formula; system; method; shortest bond length between an C atom of the adsorbate and an Mo atom of the surface [Å]
C2H2 adsorbed on bare Mo(110); coverage 0.89 per nm², intact; RPBE; 2.17